2H-molybdenum(IV) sulfide (#194), Ag_Mo; DD-RSH-CAM (remark: a charge may not be stable; a further charge may be stable); lowest thermodynamically stable charge state: -2 e
Al-doped tetragonal (P42/nmc) HfO₂ with Al on 6.25% of cation sites and compensating vacancies on 1.56% of O sites, coherent with the (111) plane of the polar phase at +1% biaxial strain, in its own most stable orientation, one SQS supercell (Hf₃₀Al₂O₆₃); r2SCAN meta-GGA (remark: not checked against measurements; the tetragonal cell is distorted, and is tetragonal only on average); shortest pseudocubic lattice parameter: 5.062 Å; intermediate axis length of the pseudocubic unit cell: 5.073 Å; longest pseudocubic lattice parameter: 5.235 Å
pair of neutral Ti atoms in vacuum, lowest-energy state found, with respect to the isolated atoms; scalar-relativistic MP2 (remark: not checked against measurements); potential energy of interaction with the atoms 0.25 Å apart: 5775.3 eV; potential energy of interaction with the atoms 0.3 Å apart: 3765.5 eV; potential energy of interaction with the atoms 0.35 Å apart: 2532.1 eV; potential energy of interaction with the atoms 0.4 Å apart: 1759.6 eV; potential energy of interaction with the atoms 0.45 Å apart: 1267.4 eV; potential energy of interaction with the atoms 0.5 Å apart: 942.6 eV
Ir(111) with adsorbed IrO(CH₂CHCHCH₂); rev-vdW-DF2; q_Bader(ads): -0.35 e; ΔΦ (after minus before adsorption) at one adsorbate per 1.03 nm²: -0.99 eV; upper end of the adsorbate's harmonic vibrational spectrum: 3031 cm-1